## tetragonal germanium dioxide, substitutional aluminum impurity at the germanium site next to a substitutional fluorine impurity at the oxygen site
r²SCAN results
lowest energy found relative to the nearest pair (charge 0, 3.35 Å apart): 0.39 eV
lowest energy found relative to the nearest pair (charge 0, 3.45 Å apart): 0.39 eV
lowest energy found relative to the nearest pair (charge 0, 3.93 Å apart): 0.44 eV
lowest energy found relative to the nearest pair (charge 0, 4.33 Å apart): 0.37 eV
lowest energy found relative to the nearest pair (charge 0, 4.41 Å apart): 0.42 eV

## orthorhombic Ba4CaCu2O6(CO3) in Amm2, neutral copper vacancy, 2b position, fractional coordinates (0.5, 0, 0.27), copper-rich conditions
r²SCAN results
remark: Its Cu is formally divalent, but has no moment here. Opposed spins weren't tried, and may lie lower and have a far wider gap, so this state and its values may be false
formation energy: 1.99 eV

## VxTi1−xO2 (x = 0.75) in Pmma, random-alloy phase
r2SCAN+U results
remark: The cell didn't keep the structure that is given, since the atoms of one kind of site moved 0.11 Å together, so its values are those of a distorted form
mean sizes of spin moments in atomic spheres (V): 0.81 μB

## SrYF5 in C2/c, Mn on Y's site, in the growth that favours it most
r2SCAN with HSE06 band edges results
formation energy with Fermi level in mid gap: 0.14 eV

## orthorhombic hafnium oxide in Pca2_1, substitutional titanium impurity at the hafnium site next to a hydrogen interstitial
HSE06 results
net spin moment (charge +2): 1 μB
net spin moment (charge +1): 0 μB
net spin moment (charge 0): 1 μB
net spin moment (charge -2): 1 μB
net spin moment (charge -3): 2 μB

## orthorhombic CoPdPt2O6 in Cmmm, (021) facet, 2 O termination above O, from the bulk band edges
r2SCAN+U results
ionization energy: 6.05 eV

## C15 LaRh2, (111) facet, Rh termination above La and, on the other side, La termination above 3 Rh
r²SCAN results
mean surface energy: 1.61 J/m²
mean tensile surface stress averaged over directions: 3.2 N/m

## cotunnite (lead chloride), (100) facet, Cl termination above Cl and Pb, from the bulk band edges
HSE06 results
electron affinity: 3.30 eV